NaZnAlN$_2$ in P2/m by r2SCANh => calculated band gap 2.58 eV
RbFe2As2 in I4/mmm by HSE06 => calculated band gap 0.00 eV; vs measured: band gap 0 eV (a metal, no gap)
LuHf3Ti2 in P-62m by r²SCAN => calculated band gap 0.00 eV
In$_2$Se$_2$S in I4$_1$md by HSEsol => calculated band gap 2.30 eV